{"formula": "rhombohedral LaTiO3", "sg": "R-3c, rhombohedral", "case": "substitutional fluorine impurity at the oxygen site (F_O), 1 of 18 replaced", "xc": "MS1", "remark": "doubtful: it includes the strain energy of another functional's geometry", "substitution energy [eV]": 1.54}
{"formula": "monoclinic Ag2HgGeS3Se", "sg": "Cm, monoclinic", "case": "substitutional gallium impurity at the mercury site (Ga_Hg), 1 of 4 replaced", "xc": "MS-PBEl", "remark": "doubtful: it includes the strain energy of another functional's geometry", "substitution energy [eV]": -0.32}
{"formula": "tetragonal MgZnGaAl2", "sg": "I4mm, tetragonal", "case": "substitutional lithium impurity at the magnesium site (Li_Mg), 1 of 5 replaced", "xc": "mBEEF", "remark": "doubtful: it includes the strain energy of another functional's geometry", "substitution energy [eV]": -0.25}
{"formula": "orthorhombic Ge8SiC", "sg": "Imm2, orthorhombic", "case": "substitutional arsenic impurity at the silicon site (As_Si), 1 of 5 replaced", "xc": "SevenNet-0 (machine-learned potential)", "remark": "doubtful: it relaxed to a cell whose proportions differ from the given one's by over 8%", "substitution energy [eV]": 0.23}
{"formula": "cubic CoPtZn2", "sg": "Fm-3m, cubic", "case": "substitutional copper impurity at the zinc site (Cu_Zn), 1 of 16 replaced", "xc": "r2SCAN", "remark": "doubtful", "substitution energy [eV]": -1.42}
{"formula": "γ-GaSe", "sg": "R3m, rhombohedral", "case": "substitutional tellurium impurity at the selenium site (Te_Se) (site 2 of 2), 1 of 14 replaced", "xc": "r2SCAN+rVV10", "remark": "doubtful: it includes the strain energy of another functional's geometry", "substitution energy [eV]": 0.64}
{"formula": "rhombohedral Ta4W3", "sg": "R-3m, rhombohedral", "case": "substitutional hafnium impurity at the tantalum site (Hf_Ta) (next to 4 Ta and 4 W), 1 of 16 replaced", "xc": "r2SCAN", "substitution energy [eV]": 0.63}
{"formula": "monoclinic MgZn5S3Se3", "sg": "Cm, monoclinic", "case": "substitutional gold impurity at the zinc site (Au_Zn) (site 4 of 5), 1 of 15 replaced", "xc": "r2SCAN+D3(BJ)-ATM", "substitution energy [eV]": 2.78}
{"formula": "rhombohedral Sc2BiSe", "sg": "R-3m, rhombohedral", "case": "substitutional tantalum impurity at the scandium site (Ta_Sc), 1 of 14 replaced", "xc": "r2SCAN+D3(BJ)-ATM", "substitution energy [eV]": 3.34}
{"formula": "cubic Fr2NaAsBr6", "sg": "Fm-3m, cubic", "case": "substitutional phosphorus impurity at the arsenic site (P_As), 1 of 4 replaced", "xc": "PBEsol", "substitution energy [eV]": 0.73}
{"formula": "orthorhombic Mg2Cd4SeTe5", "sg": "Pmm2, orthorhombic", "case": "substitutional gold impurity at the magnesium site (Au_Mg) (site 2 of 2), 1 of 4 replaced", "xc": "AM05", "remark": "doubtful: it includes the strain energy of another functional's geometry", "substitution energy [eV]": 2.29}
{"formula": "tetragonal Pt2Ge", "sg": "I4/mmm, tetragonal", "case": "substitutional bismuth impurity at the germanium site (Bi_Ge), 1 of 8 replaced", "xc": "r2SCAN+SOC", "substitution energy [eV]": 2.05}
{"formula": "Sn3Ge6Si", "sg": "Cm", "case": "Sb substituting for Ge (site 2 of 6), 1 in 18", "xc": "MACE-MPA-0 (machine-learned potential)", "substitution energy [eV]": 0.30}
{"formula": "monoclinic HfZr4C5", "sg": "C2/m, monoclinic", "case": "substitutional tantalum impurity at the zirconium site (Ta_Zr) (site 1 of 2), 1 of 12 replaced", "xc": "r2SCAN+SOC", "remark": "doubtful: it includes the strain energy of another functional's geometry", "substitution energy [eV]": 0.29}
{"formula": "tetragonal MnPd12Au3", "sg": "P4/mmm, tetragonal", "case": "substitutional copper impurity at the palladium site (Cu_Pd) (site 5 of 5), 1 of 24 replaced", "xc": "PBEsol", "substitution energy [eV]": -0.16}
{"formula": "tetragonal K2NaZnF6", "sg": "I4/m, tetragonal", "case": "substitutional cadmium impurity at the zinc site (Cd_Zn), 1 of 4 replaced", "xc": "PBEsol", "substitution energy [eV]": 1.00}
{"formula": "Cr3Si-type Mo3Sn", "case": "substitutional indium impurity at the tin site (In_Sn), 1 of 8 replaced", "xc": "PBEsol", "substitution energy [eV]": 0.42}
{"formula": "orthorhombic Ti3Cu4Al", "sg": "Pmm2, orthorhombic", "case": "substitutional nickel impurity at the copper site (Ni_Cu) (site 3 of 3), 1 of 16 replaced", "xc": "MACE-MPA-0 (machine-learned potential)", "substitution energy [eV]": -0.55}
{"formula": "rutile VO2", "case": "substitutional lead impurity at the vanadium site (Pb_V), 1 of 8 replaced", "xc": "r2SCAN", "substitution energy [eV]": 5.58}
{"formula": "cubic RhCoZnGa", "sg": "F-43m, cubic", "case": "substitutional mercury impurity at the gallium site (Hg_Ga), 1 of 8 replaced", "xc": "BEEF-vdW", "remark": "doubtful", "substitution energy [eV]": 2.48}
{"formula": "hexagonal Ti10Al3Sb3", "sg": "P-62m, hexagonal", "case": "substitutional cadmium impurity at the antimony site (Cd_Sb), 1 of 6 replaced", "xc": "r2SCAN+SOC", "substitution energy [eV]": 2.12}
{"formula": "β-Y2Si2O7", "sg": "C2/m, monoclinic", "case": "substitutional ruthenium impurity at the silicon site (Ru_Si), 1 of 6 replaced", "xc": "r2SCAN", "substitution energy [eV]": 8.15}
{"formula": "tetragonal TaMoN", "sg": "P4/nmm, tetragonal", "case": "substitutional rhenium impurity at the tantalum site (Re_Ta), 1 of 8 replaced", "xc": "r2SCAN+SOC", "substitution energy [eV]": 3.46}
{"formula": "rutile-type IrO2", "case": "substitutional lutetium impurity at the iridium site (Lu_Ir), 1 of 8 replaced", "xc": "r2SCAN", "substitution energy [eV]": -5.96}